Computed values

At the scalar-relativistic ωB97M-V level, an isolated neutral As–I atom pair (ΔE = E_pair − ΣE_atom, lowest electronic state identified) (remark: not checked against measurements) shows an interaction energy ΔE_int at 0.3 Å of 10341.6 eV, an interaction energy ΔE_int at 0.35 Å of 7018.0 eV, an interaction energy ΔE_int at 0.4 Å of 4928.7 eV, an interaction energy ΔE_int at 0.45 Å of 3468.7 eV, an interaction energy ΔE_int at 0.5 Å of 2512.2 eV and an interaction energy ΔE_int at 0.6 Å of 1424.5 eV.
At the scalar-relativistic Hartree-Fock level, an isolated pair of neutral V and Rb atoms (lowest electronic state found, relative to the separate atoms) (remark: not checked against measurements) shows an interaction energy ΔE_int at 0.6 Å of 840.3 eV, an interaction energy ΔE_int at 0.7 Å of 515.6 eV, an interaction energy ΔE_int at 0.8 Å of 322.9 eV, an interaction energy ΔE_int at 0.9 Å of 205.2 eV, an interaction energy ΔE_int at 1 Å of 134.1 eV and an interaction energy ΔE_int at 1.1 Å of 89.66 eV.
At the scalar-relativistic CCSD(T) level, an isolated neutral As–Ir atom pair (ΔE = E_pair − ΣE_atom, lowest electronic state identified) (remark: not checked against measurements; lacks spin-orbit coupling, which matters here) shows an interaction energy ΔE_int at 1.6 Å of 6.578 eV, an interaction energy ΔE_int at 1.8 Å of -1.082 eV and an interaction energy ΔE_int at 2 Å of -3.413 eV.
At the scalar-relativistic MP2 level, an isolated neutral S–Cl atom pair (ΔE = E_pair − ΣE_atom, lowest electronic state identified) (remark: not checked against measurements) shows an interaction energy ΔE_int at 1.6 Å of -0.099 eV and an interaction energy ΔE_int at 1.8 Å of -2.481 eV.
At the scalar-relativistic Hartree-Fock level, an isolated neutral Se–Ir atom pair (ΔE = E_pair − ΣE_atom, lowest electronic state identified) (remark: not checked against measurements; lacks spin-orbit coupling, which matters here) shows an interaction energy ΔE_int at 1.8 Å of 2.839 eV and an interaction energy ΔE_int at 2 Å of -0.274 eV.
According to scalar-relativistic ωB97M-V, an isolated neutral C–Nb atom pair (ΔE = E_pair − ΣE_atom, lowest electronic state identified) (remark: not checked against measurements) has an interaction energy ΔE_int at 0.125 Å of 11345.6 eV, an interaction energy ΔE_int at 0.15 Å of 8190.9 eV, an interaction energy ΔE_int at 0.2 Å of 4793.9 eV, an interaction energy ΔE_int at 0.25 Å of 3103.1 eV, an interaction energy ΔE_int at 0.3 Å of 2066.2 eV and an interaction energy ΔE_int at 0.35 Å of 1410.9 eV.
According to scalar-relativistic MP2, an isolated neutral Li–Co atom pair (ΔE = E_pair − ΣE_atom, lowest electronic state identified) (remark: not checked against measurements) has an interaction energy ΔE_int at 0.3 Å of 705.5 eV, an interaction energy ΔE_int at 0.35 Å of 474.8 eV, an interaction energy ΔE_int at 0.4 Å of 332.0 eV, an interaction energy ΔE_int at 0.45 Å of 240.0 eV, an interaction energy ΔE_int at 0.5 Å of 178.0 eV and an interaction energy ΔE_int at 0.6 Å of 101.8 eV.
According to scalar-relativistic PBE0, an isolated neutral Al–Pt atom pair (ΔE = E_pair − ΣE_atom, lowest electronic state identified) (remark: not checked against measurements) has an interaction energy ΔE_int at 0.6 Å of 812.8 eV, an interaction energy ΔE_int at 0.7 Å of 479.5 eV and an interaction energy ΔE_int at 0.8 Å of 294.4 eV.
According to scalar-relativistic CCSD(T), an isolated pair of neutral H and Sn atoms (lowest electronic state found, relative to the separate atoms) (remark: not checked against measurements) has an interaction energy ΔE_int at 0.6 Å of 67.10 eV, an interaction energy ΔE_int at 0.7 Å of 40.95 eV, an interaction energy ΔE_int at 0.8 Å of 25.53 eV, an interaction energy ΔE_int at 0.9 Å of 15.50 eV, an interaction energy ΔE_int at 1 Å of 8.896 eV and an interaction energy ΔE_int at 1.1 Å of 4.518 eV.
At the scalar-relativistic PBE0 level, an isolated neutral Xe–Tl atom pair (ΔE = E_pair − ΣE_atom, lowest electronic state identified) (remark: not checked against measurements; lacks spin-orbit coupling, which matters here) shows an interaction energy ΔE_int at 1.2 Å of 162.8 eV, an interaction energy ΔE_int at 1.3 Å of 109.5 eV, an interaction energy ΔE_int at 1.4 Å of 75.00 eV, an interaction energy ΔE_int at 1.5 Å of 52.14 eV, an interaction energy ΔE_int at 1.6 Å of 36.67 eV and an interaction energy ΔE_int at 1.8 Å of 18.59 eV.
At the scalar-relativistic r2SCAN level, an isolated pair of neutral Ne and Ru atoms (lowest electronic state found, relative to the separate atoms) (remark: not checked against measurements) shows an interaction energy ΔE_int at 1.1 Å of 44.66 eV, an interaction energy ΔE_int at 1.2 Å of 28.89 eV, an interaction energy ΔE_int at 1.3 Å of 18.77 eV, an interaction energy ΔE_int at 1.4 Å of 12.32 eV, an interaction energy ΔE_int at 1.5 Å of 8.023 eV and an interaction energy ΔE_int at 1.6 Å of 5.359 eV.
According to scalar-relativistic PBE0, an isolated neutral Al–Sc atom pair (ΔE = E_pair − ΣE_atom, lowest electronic state identified) (remark: not checked against measurements) has an interaction energy ΔE_int at 0.15 Å of 9675.7 eV, an interaction energy ΔE_int at 0.2 Å of 5544.5 eV, an interaction energy ΔE_int at 0.25 Å of 3489.4 eV, an interaction energy ΔE_int at 0.3 Å of 2378.9 eV, an interaction energy ΔE_int at 0.35 Å of 1696.2 eV and an interaction energy ΔE_int at 0.4 Å of 1193.8 eV.
At the scalar-relativistic PBE0 level, an isolated neutral In–Te atom pair (ΔE = E_pair − ΣE_atom, lowest electronic state identified) (remark: not checked against measurements) shows an interaction energy ΔE_int at 0.8 Å of 724.9 eV, an interaction energy ΔE_int at 0.9 Å of 463.3 eV, an interaction energy ΔE_int at 1 Å of 293.6 eV, an interaction energy ΔE_int at 1.1 Å of 186.5 eV, an interaction energy ΔE_int at 1.2 Å of 119.5 eV and an interaction energy ΔE_int at 1.3 Å of 77.46 eV.
According to scalar-relativistic r2SCAN, an isolated neutral V–Sr atom pair (ΔE = E_pair − ΣE_atom, lowest electronic state identified) (remark: not checked against measurements; r2SCAN's free V atom has a configuration that isn't the lowest in CCSD(T)) has an interaction energy ΔE_int at 0.9 Å of 193.7 eV, an interaction energy ΔE_int at 1 Å of 123.9 eV, an interaction energy ΔE_int at 1.1 Å of 79.55 eV, an interaction energy ΔE_int at 1.2 Å of 51.96 eV, an interaction energy ΔE_int at 1.3 Å of 34.04 eV and an interaction energy ΔE_int at 1.4 Å of 22.32 eV.
At the scalar-relativistic r2SCAN level, an isolated neutral Be–Mn atom pair (ΔE = E_pair − ΣE_atom, lowest electronic state identified) (remark: not checked against measurements) shows an interaction energy ΔE_int at 1.4 Å of 3.271 eV, an interaction energy ΔE_int at 1.5 Å of 2.141 eV, an interaction energy ΔE_int at 1.6 Å of 1.371 eV, an interaction energy ΔE_int at 1.8 Å of 0.491 eV, an interaction energy ΔE_int at 2 Å of -0.197 eV and an interaction energy ΔE_int at 2.2 Å of -0.395 eV.
According to scalar-relativistic r2SCAN, an isolated pair of neutral S and Au atoms (lowest electronic state found, relative to the separate atoms) (remark: not checked against measurements) has an interaction energy ΔE_int at 0.7 Å of 589.9 eV, an interaction energy ΔE_int at 0.8 Å of 356.9 eV, an interaction energy ΔE_int at 0.9 Å of 217.0 eV, an interaction energy ΔE_int at 1 Å of 133.0 eV, an interaction energy ΔE_int at 1.1 Å of 82.16 eV and an interaction energy ΔE_int at 1.2 Å of 50.87 eV.
At the scalar-relativistic PBE0 level, an isolated neutral Ga–Zr atom pair (ΔE = E_pair − ΣE_atom, lowest electronic state identified) (remark: not checked against measurements) shows an interaction energy ΔE_int at 0.7 Å of 589.9 eV, an interaction energy ΔE_int at 0.8 Å of 348.1 eV, an interaction energy ΔE_int at 0.9 Å of 217.0 eV, an interaction energy ΔE_int at 1 Å of 139.9 eV, an interaction energy ΔE_int at 1.1 Å of 91.43 eV and an interaction energy ΔE_int at 1.2 Å of 59.93 eV.
According to scalar-relativistic MP2, an isolated neutral Cl–Zn atom pair (ΔE = E_pair − ΣE_atom, lowest electronic state identified) (remark: not checked against measurements) has an interaction energy ΔE_int at 1.8 Å of -1.218 eV and an interaction energy ΔE_int at 2 Å of -2.181 eV.
At the scalar-relativistic PBE0 level, an isolated pair of neutral F and Al atoms (lowest electronic state found, relative to the separate atoms) (remark: not checked against measurements) shows an interaction energy ΔE_int at 1.4 Å of -5.303 eV.
According to scalar-relativistic CCSD(T), an isolated pair of neutral Rb and Bi atoms (lowest electronic state found, relative to the separate atoms) (remark: not checked against measurements; lacks spin-orbit coupling, which matters here) has an interaction energy ΔE_int at 3 Å of -0.468 eV.
At the scalar-relativistic PBE0 level, an isolated pair of neutral Sr and Cs atoms (lowest electronic state found, relative to the separate atoms) (remark: not checked against measurements) shows an interaction energy ΔE_int at 2.4 Å of 4.004 eV, an interaction energy ΔE_int at 2.6 Å of 2.544 eV, an interaction energy ΔE_int at 2.8 Å of 1.702 eV, an interaction energy ΔE_int at 3 Å of 1.174 eV, an interaction energy ΔE_int at 3.25 Å of 0.751 eV and an interaction energy ΔE_int at 3.5 Å of 0.496 eV.
At the scalar-relativistic LDA level, an isolated neutral Co–Hf atom pair (ΔE = E_pair − ΣE_atom, lowest electronic state identified) (remark: not checked against measurements; lacks spin-orbit coupling, which matters here) shows an interaction energy ΔE_int at 1.6 Å of -2.621 eV, an interaction energy ΔE_int at 1.8 Å of -5.421 eV and an interaction energy ΔE_int at 2 Å of -5.717 eV.
At the scalar-relativistic CCSD(T) level, an isolated pair of neutral Ti and Lu atoms (lowest electronic state found, relative to the separate atoms) (remark: not checked against measurements; less sure, as one determinant describes the pair poorly) shows an interaction energy ΔE_int at 2 Å of 1.016 eV.
According to scalar-relativistic MP2, an isolated pair of neutral Cs and Lu atoms (lowest electronic state found, relative to the separate atoms) (remark: not checked against measurements) has an interaction energy ΔE_int at 1.2 Å of 135.0 eV, an interaction energy ΔE_int at 1.3 Å of 93.28 eV, an interaction energy ΔE_int at 1.4 Å of 64.52 eV, an interaction energy ΔE_int at 1.5 Å of 44.86 eV, an interaction energy ΔE_int at 1.6 Å of 31.76 eV and an interaction energy ΔE_int at 1.8 Å of 16.26 eV.